Calculated properties

RPBE on rescaled rev-vdW-DF2 geometries gives subsurface interstitial F under the Si/Ti-terminated C54-TiSi₂(131) surface (axes a < b < c, the most weakly bound atom of an adsorbed layer of 5.4 F atoms/nm² (4 per cell), with the others left on the surface, most stable site up to 2.15 Å deep) (remark: the same calculation in rev-vdW-DF2 missed its lab check on pure metals) an energy difference ΔE with respect to F at the surface adsorption site of 2.59 eV.

BEEF-vdW on rescaled rev-vdW-DF2 geometries predicts that subsurface F interstitial in Mo(111) (F coverage 9.7 atoms/nm² (5 per cell), most weakly bound atom at its most stable site 2.15–4.3 Å below the surface, the rest staying adsorbed) (remark: the same calculation in rev-vdW-DF2 missed its lab check on pure metals; metastable, as a structure with another adatom moved lies lower) has an energy difference ΔE with respect to F at the surface adsorption site of 4.95 eV.